DFT results

| Formula | Space group | System | Method | Atomic volume [Å³ per atom] |
|---|---|---|---|---|
| CaISbSr | R3m | - | hybrid DFT (HSE06) | 37.8 |
| AsHg₂I₂ | P1̄ | pressure: 6 GPa | rVV10 | 28.7 |
| Au₅Se | P6̄2m | - | DFT (r2SCAN) | 18.1 |
| LuSc3S4F4 | I4mm | - | DFT (PBEsol) | 13.8 |
| C₂NZr₃ | P3̄m1 | - | OFR2 | 12.6 |
| ordered Ta₀.₅Nb₀.₅B₂ | Pmmm | 1/1 SL | DFT (r2SCAN) | 9.2 |
| BrTeY | P4/nmm | - | vdW-DF2 | 30.3 |
| MgPbS₃Se₃Sn₄ | P2/m | - | vdW-DF2 | 28.7 |